H at the Σ7 (321)[-111] symmetric tilt grain boundary in fcc Rh, 1.23 solute atoms per nm² by r²SCAN (remark: this method missed its lab check) -> solute segregation energy from its most stable site in bulk Rh to the most favourable segregation site (negative for exothermic segregation) -0.27 eV